{"formula": "the aqueous cleavage of the Ge-O bond of GeF3-OGe(OH)3 (a cluster model of GeO2) by HCl", "case": "3 further explicit waters, etchant at 1 mol/L, its parts already together, associative path", "xc": "ωB97M-V/SMD//B3LYP-D4", "remark": "this method missed its lab check", "gas-phase electronic contribution to the activation free energy at 25 °C [kJ/mol]": -9.8, "solvation contribution to the Gibbs free energy of activation (implicit solvent, 25 °C) [kJ/mol]": 32.4, "ΔZPVE term in ΔG‡ (25 °C) [kJ/mol]": 0.1, "thermal enthalpy correction to ΔG‡ (excluding ZPE) at 25 °C [kJ/mol]": -2.4, "entropy correction (-TΔS) to the Gibbs activation energy at 25 °C [kJ/mol]": 4.4}
{"formula": "Ga–P hydrolysis (cluster: Ga(OH)2(H2O)-PH2, model for: GaP, reagent and solvent: water)", "case": "6 extra explicit H2O, pure water, hydrolysis reaction", "xc": "ωB97M-V/SMD//B3LYP-D4", "remark": "this method missed its lab check; the metal has fewer neighbors than in many solids, so may react far more easily than its film; the metal may hold too few waters; ωB97M-V's barriers on metals are below measured ones", "gas-phase electronic contribution to the activation free energy at 25 °C [kJ/mol]": 89.6, "solvation contribution to the Gibbs free energy of activation (implicit solvent, 25 °C) [kJ/mol]": -6.5, "ΔZPVE term in ΔG‡ (25 °C) [kJ/mol]": -15.7, "thermal enthalpy correction to ΔG‡ (excluding ZPE) at 25 °C [kJ/mol]": -0.3, "entropy correction (-TΔS) to the Gibbs activation energy at 25 °C [kJ/mol]": 0.6}
{"formula": "OH⁻-mediated Ga–As bond scission in the GaAs model cluster Ga(OH)2(H2O)-AsH2 in water", "case": "explicit solvation by 4 extra waters, 1 molar etchant, hydrolytic mechanism", "xc": "ωB97M-V/SMD//B3LYP-D4", "remark": "this method missed its lab check; rough, as its top isn't a saddle; the metal has fewer neighbors than in many solids, so may react far more easily than its film; the metal may hold too few waters; ωB97M-V's barriers on metals are below measured ones", "gas-phase electronic contribution to the activation free energy at 25 °C [kJ/mol]": 133.4, "solvation contribution to the Gibbs free energy of activation (implicit solvent, 25 °C) [kJ/mol]": -35.6, "ΔZPVE term in ΔG‡ (25 °C) [kJ/mol]": -9.8, "thermal enthalpy correction to ΔG‡ (excluding ZPE) at 25 °C [kJ/mol]": 1.9, "entropy correction (-TΔS) to the Gibbs activation energy at 25 °C [kJ/mol]": -7.5}
{"formula": "bond-breaking attack of aqueous HF2⁻ on the Si–Cl bond of a Si(OSiH3)(OH)2-Cl cluster modeling a residual Cl impurity in SiO2", "case": "microsolvated by 3 extra waters, 1 mol/L etchant, associative route", "xc": "ωB97M-V/SMD//B3LYP-D4", "remark": "this method missed its lab check", "gas-phase electronic contribution to the activation free energy at 25 °C [kJ/mol]": -108.3, "solvation contribution to the Gibbs free energy of activation (implicit solvent, 25 °C) [kJ/mol]": 67.8, "ΔZPVE term in ΔG‡ (25 °C) [kJ/mol]": 10.9, "thermal enthalpy correction to ΔG‡ (excluding ZPE) at 25 °C [kJ/mol]": -0.5, "entropy correction (-TΔS) to the Gibbs activation energy at 25 °C [kJ/mol]": 55.6}